Within Meep, on r2SCAN, Fe4Zn (Fmmm, orthorhombic) is found to have a contrast of the mask's dense lines of 95.6 % and a mask's difference in best focus between two pitches of 8.9 nm.
Within Meep, on r2SCAN with the gap of HSE06, La2ZnIrO6 (P21/c) is found to have a contrast of the mask's dense lines of 99.7 % and a mask's difference in best focus between two pitches of 15.2 nm.
Within Meep, on r2SCAN, Ga2Mg3Si2 (Immm, orthorhombic) is found to have a contrast of the mask's dense lines of 93.0 % and a mask's difference in best focus between two pitches of 17.5 nm.
GeIrLaO (P4/nmm, tetragonal) was studied in Meep, on r2SCAN, where its contrast of the mask's dense lines equals 98.7 % and its mask's difference in best focus between two pitches equals 6.0 nm.
Co3Cr (P-6m2, hexagonal) was studied in Meep, on r2SCAN, where its contrast of the mask's dense lines equals 93.4 % and its mask's difference in best focus between two pitches equals 13.6 nm.
barium bismuth oxide (BaBiO3) (Pm-3m, cubic) was studied in Meep, on r2SCAN, where its contrast of the mask's dense lines equals 99.9 % and its mask's difference in best focus between two pitches equals 15.4 nm.
Within Meep, on r2SCAN, Dy6Mn23 (Fm-3m) is found to have a contrast of the mask's dense lines of 94.5 % and a mask's difference in best focus between two pitches of 10.2 nm.
Dy2BC (C2/m) was studied in Meep, on r2SCAN, where its contrast of the mask's dense lines equals 98.7 % and its mask's difference in best focus between two pitches equals 6.1 nm.
Within Meep, on r2SCAN, Al3La2Sc (R-3m, rhombohedral) is found to have a contrast of the mask's dense lines of 91.9 % and a mask's difference in best focus between two pitches of 14.6 nm.
Ga2InPd7 (I4/mmm, tetragonal) was studied in Meep, on r2SCAN+rVV10, where its contrast of the mask's dense lines equals 95.8 % and its mask's difference in best focus between two pitches equals 10.0 nm.
B4Co5Gd2 (Fmmm, orthorhombic) was studied in Meep, on r2SCAN, where its contrast of the mask's dense lines equals 96.8 % and its mask's difference in best focus between two pitches equals 5.4 nm.
Within Meep, on r2SCAN, YMn2Si2 (I4/mmm) is found to have a contrast of the mask's dense lines of 97.1 % and a mask's difference in best focus between two pitches of 5.7 nm.
Within Meep, on r2SCAN, BiPdSe (F-43m, cubic) is found to have a contrast of the mask's dense lines of 94.0 % and a mask's difference in best focus between two pitches of 9.7 nm.
Pr2Ni7 (R-3m) was studied in Meep, on r2SCAN, where its contrast of the mask's dense lines equals 92.9 % and its mask's difference in best focus between two pitches equals 12.5 nm.
AsPr3Se2 (P-3m1, trigonal) was studied in Meep, on r2SCAN, where its contrast of the mask's dense lines equals 97.0 % and its mask's difference in best focus between two pitches equals 5.8 nm.
Within Meep, on r2SCAN, MnNi5 (Cmmm) is found to have a contrast of the mask's dense lines of 93.1 % and a mask's difference in best focus between two pitches of 13.6 nm.